SrY2BeO5 (I4/mcm), temperature: 2400 by PET-MAD → mean linear thermal expansion coefficient from 300 to 2400 K by molecular dynamics with a universal interatomic potential 17.6 ppm/K, max-to-min spread Δα of the unit-cell axial expansivities between 300 and 2400 K in MD simulations using a universal potential 2.2 ppm/K